monoclinic Cs3InBr6 [P2_1/c, No. 14] by r²SCAN+rVV10 → heat of formation -1.65 eV atom⁻¹
cubic TiCoRuGe [F-43m, No. 216] by DFT-r2SCAN → heat of formation -0.55 eV atom⁻¹
tetragonal PdF2 [I4_1/amd, No. 141] by DFT-r2SCAN → calculated bandgap energy 1.74 eV
orthorhombic Hf2TiN4 [Imma, No. 74] by DFT-HSE06 → calculated bandgap energy 1.52 eV
hexagonal GdTa2B6 [P6_3/mmc, No. 194] by DFT-r2SCAN → maximum on-site magnetic moment 7.02 Bohr magnetons, J_s 0.00 T, absolute value of the spin polarization at E_F 0.0 %, E(lowest non-FM order) − E(FM) -4 meV per magnetic atom
monoclinic La2ScGaO6 [P2_1/c, No. 14] by r²SCANh → cell volume per atom 12.5 Å^3/atom
TlBa2BiO6 [Fm-3m] by DFT-r2SCAN → compression modulus 120 GPa
tetragonal Li4N2(CN2) [P4/mmm, No. 123] by DFT-r2SCAN → crystallographic density D_x 1.56 g/cm3, energy relative to competing phases 56 meV/atom, cohesive energy (E_coh) 4.22 eV atom⁻¹
tetragonal K3Bi2O2F5 [P4/nmm, No. 129] by DFT-r2SCAN → calculated direct band gap 4.01 eV
HfTc2Sb [Fm-3m] by r²SCAN+rVV10 → crystallographic density D_x 12.39 g/cm3, cohesive energy (E_coh) 6.08 eV atom⁻¹, electronic density of states at the Fermi level N(E_F) 0.57 per eV per atom
AsPH4Cl2 [Cm] by r²SCAN+D4 → cell volume per atom 17.1 Å^3/atom
trigonal YCuAsH [P3m1, No. 156] by DFT-PBE → crystallographic density D_x 6.35 g/cm3, cohesive energy (E_coh) 4.01 eV atom⁻¹